{"compound": "Pt12Si3Ge", "space_group": "Cm", "method": "PET-OMat-S (machine-learned potential)", "shear modulus (VRH average) [GPa]": 50.93, "Young's modulus E in the Hill approximation [GPa]": 140.7, "maximum zone-centre phonon frequency ω_max of the modelled cell [cm^-1]": 381.6, "formation energy referenced to the C2/m phases of Pt3Si and Pt3Ge [meV per atom]": 2.497, "Hill-averaged Poisson ratio": 0.381, "v_L (polycrystal) [km s⁻¹]": 3.955}
{"compound": "Ta4AlS8", "space_group": "F-43m", "method": "SevenNet-l3i5 (machine-learned potential)", "shear modulus (VRH average) [GPa]": 33.49, "Young's modulus E in the Hill approximation [GPa]": 88.23, "stiffness matrix element C11 [GPa]": 120.5, "stiffness matrix element C12 [GPa]": 60.36, "stiffness matrix element C44 [GPa]": 35.98, "Hill-averaged Poisson ratio": 0.317}
{"compound": "Ga2YLa", "space_group": "P4/mmm", "method": "PET-OMat-S (machine-learned potential)", "shear modulus (VRH average) [GPa]": 24.87, "Young's modulus E in the Hill approximation [GPa]": 65.31, "stiffness matrix element C11 [GPa]": 69.37, "stiffness matrix element C12 [GPa]": 53.59, "stiffness matrix element C13 [GPa]": 50.13, "stiffness matrix element C33 [GPa]": 77.85}
{"compound": "Zn6Mg2SeS3Te4", "space_group": "Fmm2", "method": "SevenNet-l3i5 (machine-learned potential)", "shear modulus (VRH average) [GPa]": 19.74, "Young's modulus E in the Hill approximation [GPa]": 52.38, "maximum zone-centre phonon frequency ω_max of the modelled cell [cm^-1]": 313.8, "formation energy referenced to the Pmm2 phases of MgZn3Se2Te2 and MgZn3S2Te2 [meV per atom]": 5.269, "Hill-averaged Poisson ratio": 0.327, "v_L (polycrystal) [km s⁻¹]": 4.137}
{"compound": "PbAtI", "space_group": "Cm", "method": "rVV10", "shear modulus (VRH average) [GPa]": 7.09, "Young's modulus E in the Hill approximation [GPa]": 18.66, "maximum zone-centre phonon frequency ω_max of the modelled cell [cm^-1]": 114.2, "formation energy referenced to the P63mc phases of PbAt2 and PbI2 [meV per atom]": 0.551, "Hill-averaged Poisson ratio": 0.316, "m_h* (harmonic average over directions) [mₑ]": 0.500}
{"compound": "HgZn2CdSTe3", "space_group": "Amm2", "method": "PBEsol", "shear modulus (VRH average) [GPa]": 18.29, "Young's modulus E in the Hill approximation [GPa]": 48.88, "maximum zone-centre phonon frequency ω_max of the modelled cell [cm^-1]": 257.0, "formation energy referenced to the Amm2 phases of CdHg3STe3 and CdZn3STe3 [meV per atom]": 11.19, "Hill-averaged Poisson ratio": 0.336, "v_L (polycrystal) [km s⁻¹]": 3.448}
{"compound": "ScSbO4", "space_group": "P2_1/c", "method": "MACE-MPA-0 (machine-learned potential)", "shear modulus (VRH average) [GPa]": 90.06, "Young's modulus E in the Hill approximation [GPa]": 229.1, "Hill-averaged Poisson ratio": 0.272, "v_L (polycrystal) [km s⁻¹]": 7.420, "transverse sound velocity v_t of the polycrystalline aggregate [km s⁻¹]": 4.153, "elastic Debye temperature θ_D [K]": 597.4}
{"compound": "V4Mo", "space_group": "R-3m", "method": "PET-MAD-S 1.6 (machine-learned potential)", "shear modulus (VRH average) [GPa]": 44.00, "Young's modulus E in the Hill approximation [GPa]": 120.6, "stiffness matrix element C11 [GPa]": 211.3, "stiffness matrix element C12 [GPa]": 123.1, "stiffness matrix element C13 [GPa]": 131.0, "stiffness matrix element C33 [GPa]": 201.7}